Simulation summary

With RPBE//r2SCAN+rVV10, we obtain for the etch step *TaF + *F → TaF2(g) (the Ta is an adatom, and takes F from the terrace) on Ta(110) with 3.3 F/nm² on the terrace (1.23 nm² cell) (remark: not checked against measurements; its electronic state is in doubt) a surface reaction energy before product desorption of 0.05 eV and a reaction energy to the adsorbed product in its most stable configuration found of -0.50 eV. With r2SCAN+rVV10//rev-vdW-DF2, we obtain for the reaction cyclo[CCH(O)CH2CH2CCHCHCH2]* + O* → cyclo[CCH(O)CH2CH2CCHCHCH]* + OH* on Rh(100) (remark: not checked against measurements) a reaction energy for separately adsorbed reactants and products of -0.33 eV. Calculations on the reaction O-Zr(NMe2)3* + OH → O-Zr(NMe2)2(NMeCH2)* + H2O (hydrogen abstraction by a radical; following O-H* + Zr(NMe2)4 → O-Zr(NMe2)3* + HNMe2; the grafted Zr is bonded to one O and one OH of the surface) on SiO$_{2}$(101) surface (α-cristobalite) bearing 4.9 OH/nm² as single silanols (1.63 nm² cell) with rev-vdW-DF2//r2SCAN+rVV10 (remark: not checked against measurements; the starting surface has a lower form) yield an energy of the separated products relative to the separated reactants of -1.55 eV, an E$_{rxn}$ with the gaseous product still adsorbed, relative to the separated reactants of -1.75 eV and an energy required to desorb the gaseous product of 0.19 eV. Calculations on CHCHCHCHC_ads → CCHCHCHC_ads + H_ads on silicon-terminated Mo$_{5}$Si$_{3}$(110) with rev-vdW-DF2 (remark: not checked against measurements) yield a reaction energy for separately adsorbed reactants and products of -0.33 eV. Calculations on the elementary step Al(CH₃)₂Cl* + RuCl₄* → Al(CH₃)₂Cl₂* + RuCl₃* on Al/Ru-terminated RuAl(110) with r2SCAN+rVV10//rev-vdW-DF2 (remark: this method puts whole depositions too far uphill; a bond is so stretched that an adsorbate may be little more than its pieces; the slab's lower magnetic state isn't used) yield a reaction energy for separately adsorbed reactants and products of 0.71 eV. With optB88-vdW//rev-vdW-DF2, we obtain for the reaction ScCp2Cl* + SiH3* → ScCp2* + SiH3Cl* on Sc/Si-terminated ScSi(010) (axes c < a < b) (remark: this method puts whole depositions too far uphill) a reaction energy for separately adsorbed reactants and products of 1.62 eV. With HSE06-D3(BJ)//r2SCAN+rVV10, we obtain for the reaction O-H* + O-Ti(NEtMe)3* → (O)2Ti(NEtMe)2* + HNEtMe (later ligand exchange; following O-H* + Ti(NEtMe)4 → O-Ti(NEtMe)3* + HNEtMe; the grafted Ti is bonded to one O of the surface) on hydroxylated anatase TiO$_{2}$(001) surface with a terminal OH density of 4.7 nm⁻² (1.28 nm² cell) (remark: not checked against measurements; may be largely strain; the starting surface has a lower form) an overall reaction energy, products separated of 0.01 eV, a ΔE$_{rxn}$ (adsorbed products, before desorption) of -0.14 eV and an energy required to desorb the gaseous product of 0.14 eV. With optB88-vdW//rev-vdW-DF2, we obtain for Al(CH$_{3}$)ClI* → Al(CH$_{3}$)Cl* + I* on η2-CuAl(001) (Al/Cu-terminated, axis convention b < c < a) (remark: this method puts whole depositions too far uphill) a reaction energy for separately adsorbed reactants and products of 0.01 eV. Calculations on the reaction Si-O + HBr → Si-Br + H-O of one molecule with one Si-O bond in BPSG (Si$_{28}$B$_{6}$P$_{4}$O$_{75}$ model, Si:B:P = 14:3:2) (at one 1.61 Å bond picked as typical, with the attacked Si bonded to 4 O, and the leaving O to 2 Si at an angle of 150° to the bond) with PBE0-D3(BJ) on r2SCAN+rVV10 geometries (remark: the same calculation in r2SCAN+rVV10 missed its lab check on reaction energies; the glass is a bond-switching model) yield a reaction energy relative to the gas-phase molecule and the pristine glass (negative = exothermic) of 1.10 eV. With RPBE//rev-vdW-DF2, we obtain for CH$_{2}$CCC(ads) → CH$_{2}$C(ads) + C2(ads) on mixed-terminated (Co/Si) CoSi$_{2}$(110) (remark: not checked against measurements) a reaction energy for separately adsorbed reactants and products of 0.72 eV. With r2SCAN+rVV10//rev-vdW-DF2, we obtain for the reaction CH4* → CH3* + H* on Si-terminated tetragonal MoSi2(112) precovered with 6.5 CH3 per nm² (1.24 nm² cell) (remark: not checked against measurements; the surface itself rearranges; the layer rearranges into a higher form than its reference, and a lower one may exist; an adsorbed state may be short-lived; the layer has a lower arrangement that the search missed; may include a further rebuilding of the surface) a reaction energy for separately adsorbed reactants and products of 0.79 eV. Calculations on the reaction AlFI* → AlF* + I* on Al-terminated D023-ZrAl$_{3}$(110) with optB88-vdW//rev-vdW-DF2 (remark: this method puts whole depositions too far uphill) yield a reaction energy for separately adsorbed reactants and products of 0.13 eV.